Simulation summary

* Ti3Nb3Ir2 [Pmm2, No. 25]: DFT-HSE06 (remark: doubtful: it includes the strain energy of another functional's geometry) formation energy -0.6 eV/atom